Simulation summary

GaIr$_{4}$Mn$_{3}$ (No. 47) (-2.4% (001) biaxial strain, out-of-plane dimension fixed) was studied in DFT-PBEsol (remark: doubtful), where its net spin moment equals 0.4 Bohr magnetons per atom. BiMnNO (No. 129) (pressure: 12 GPa) was studied in DFT (r2SCAN), where its net spin moment equals 0.8 Bohr magnetons per atom. Within SOGGA, CoMnGe (No. 62) (+2.25% [100]/[001] shear strain) is found to have a net spin moment of 1.2 Bohr magnetons per atom. Experiment gives unstrained CoMnGe (TiNiSi type, Pnma) a saturation moment per atom of 1.29 μB. Within PBEsol+SOC, Pt$_{3}$Mo (No. 221) is found to have a net spin moment of 0.4 Bohr magnetons per atom. Within r2SCAN-L, MnTeS$_{2}$ (No. 166) (-2% (0001) biaxial strain) is found to have a net spin moment of 0.5 Bohr magnetons per atom. ZnGaFe (No. 47) was studied in DFT (LDA), where its net spin moment equals 0.3 Bohr magnetons per atom. GaCoFe (No. 156) was studied in TASK, where its net spin moment equals 1.2 Bohr magnetons per atom. In$_{3}$Ni$_{2}$Co (No. 123) was studied in OFR2, where its net spin moment equals 0.1 Bohr magnetons per atom.